r²SCAN run on cubic HfMoFe4 (F-43m) finished: states at Fermi level with spin-orbit coupling = 0.77 per eV per atom